DFT results

Crystal; Space group; Case; Method; Remark; Result
Cu6La2P3; P31m; -; r2SCAN; -; "lattice constant a 7.223 Å; lattice constant c 3.997 Å"
ZrBr2I2; P-1; neutral Zr vacancy, 30-atom cell; r2SCAN+D3(BJ); doubtful: the result may have an error that comes from the set-up or the analysis; mean outward shift of the defect site's first shell of neighbours -1.005 Å
Co5Ru4NbTa2; Pm; neutral vacant Ru site (Vac_Ru) (next to 6 Co, 1 Nb, 2 Ru and 3 Ta), periodic cell with 24 atoms; HSE06; -; density of states within about 0.4 eV of the Fermi level 0.630 states/eV per atom
In2BSb3; I-4m2; (1 0 0) slab, 4.2 Å thick layer; r2SCAN; -; calculated band gap 0.28 eV
SnAg3; I4/mmm; substitutional Zn impurity at the Ag site (Zn_Ag) (site 1 of 2), 1 out of 24; AM05; -; density of states within about 0.4 eV of the Fermi level 0.315 states/eV per atom
NiCoAs; F-43m; (1 1 0) slab, 3.8 Å thick layer; r2SCAN+rVV10; -; density of states within about 0.2 eV of the Fermi level 0.779 states/eV per atom
Ba5O4; I4/m; (1 0 0) slab, 8.7 Å thick layer; r2SCAN; -; "mean distance to the nearest neighbour 2.464 Å; distance between the film's outermost nuclei 8.166 Å; shortest distance between two atoms 2.330 Å"
TiRb2Cl4Br2; I4/mmm; (1 0 0) slab, 7.1 Å thick layer; HSE06; -; ionization potential 7.59 eV